Computed values

Q: What does r2SCAN with spin–orbit coupling give for Mn2FeIr intermetallic [No. 139]?
A: The m_orb(Ir) for M ∥ a is 0.036 μ_B and the μ_orb of Mn (spins ∥ c) is 0.023 μ_B.

Task: estimate the r2SCAN+rVV10 result for IrAgBi6 [C2/m].
Answer: V_zz(Ir) -4.45 ×10²¹ V/m², electric field gradient asymmetry η at the iridium nucleus 0.38, Ir quadrupolar coupling magnitude 87.9 MHz, position of the highest-frequency peak in the iridium NQR spectrum 45.0 MHz, V_zz(Ag) 1.85 ×10²¹ V/m² and electric field gradient asymmetry η at the silver nucleus 0.18

Q: What does r2SCAN with spin–orbit coupling give for ZrCr2CP [No. 63]?
A: The local orbital moment on Cr with [0 0.61 1] as the spin quantisation axis is 0.001 μ_B and the m_orb(Cr) for M ∥ a is -0.002 μ_B.

Q: What does r2SCAN with spin–orbit coupling give for the rhodium selenide Rh2Se3 [No. 60] (remark: The undoped crystal's own electrons and holes change the coefficient by 10 μV/K or more up to 10²⁰ per cm³ at 300 K, up to 10²⁰ at 600 K and up to 10²¹ at 900 K, and the second set's often at heavier doping and lower temperature too. Those values, of which some even have their sign reversed, hang on the overlap, and on giving electrons and holes the same relaxation time. r2SCAN can close a real gap)?
A: The Seebeck coefficient S_c of the undoped material at 900 K is -9 μV K⁻¹.

Q: What does r²SCAN give for Ba2MgPt2 intermetallic [No. 71]?
A: The V_zz(Pt) is -23.4 ×10²¹ V/m² and the electric field gradient asymmetry η at the platinum nucleus is 0.80.

Q: What does HSE06 with spin–orbit coupling give for the barium nickel nitride BaNiN3 [No. 12]?
A: The intrinsic S at 900 K is 239 μV K⁻¹.

Q: What does r2SCAN with spin–orbit coupling give for Zr2FeRu intermetallic [No. 123]?
A: The anisotropy constant K is -0.17 MJ/m³ and the magnetic anisotropy energy (MAE) is -0.070 meV per magnetic atom.

Task: estimate the r²SCAN result for the 193Ir Mössbauer spectrum of Mn3Rh12Ir intermetallic [No. 123].
Answer: Ir quadrupole splitting -0.09 mm/s

Q: What does r2SCAN with spin–orbit coupling give for Fe4Ni15Ir intermetallic [No. 123]?
A: The anisotropy constant K is -3.13 MJ/m³ and the magnetic anisotropy energy (MAE) is -0.23 meV per magnetic atom.

Q: What does r²SCAN give for Sr3Ru(CN)3 [No. 176]?
A: The energy above hull (E_hull) is 0.0 meV atom⁻¹ and the energy of cohesion is 5.57 eV/atom.

Q: What does r2SCAN with HSE06 band edges give for Yb on β-Ga2O3(100) (remark: this method failed its lab check)?
A: The electron barrier height is 0.13 eV and the hole barrier height is 4.06 eV.

Q: What does r2SCAN with spin–orbit coupling give for FeCo2Ni [Cmme]?
A: The μ_orb of Fe (spins ∥ c) is 0.054 μ_B, the orbital magnetic moment of iron with spins along the b axis is 0.052 μ_B and the orbital magnetic moment of nickel with spins along the b axis is 0.045 μ_B.

Q: What does r²SCAN give for ScHfIrGa intermetallic [No. 99]?
A: The V_zz(Hf) is 4.13 ×10²¹ V/m².

Q: What does r²SCAN give for the lanthanum iridium palladium silicide LaIrPdSi2 [No. 119]?
A: The V_zz(Ir) is -14.9 ×10²¹ V/m² and the electric field gradient asymmetry η at the iridium nucleus is 0.00.

Task: estimate the r2SCAN+rVV10 result for the 197Au Mössbauer spectrum of Rb3AuPo [No. 176].
Answer: Au quadrupole splitting -5.01 mm/s, V_zz(Au) -47.2 ×10²¹ V/m² and electric field gradient asymmetry η at the gold nucleus 0.00

Q: What does r2SCAN with spin–orbit coupling give for MnRu3 intermetallic [No. 194]?
A: The μ_orb of Mn (spins ∥ c) is 0.026 μ_B, the μ_orb of Ru (spins ∥ c) is 0.048 μ_B, the m_orb(Mn) for M ∥ a is 0.026 μ_B and the m_orb(Ru) for M ∥ a is 0.041 μ_B.